First-principles data

r2SCAN+D4 gives BiSbSe<sub>2</sub>S [P-6m2] (orbitals: Bi S Sb Se) a Sb p-orbital character of the VBM in the freestanding monolayer of 1 %, a Se s contribution to the monolayer valence band maximum of 0.00 %, a Se p-orbital character of the VBM in the freestanding monolayer of 54 %, a monolayer CBM Bi(s) fraction of 1 %, a Bi p contribution to the monolayer conduction band minimum of 25 % and a monolayer CBM S(s) fraction of 9 %.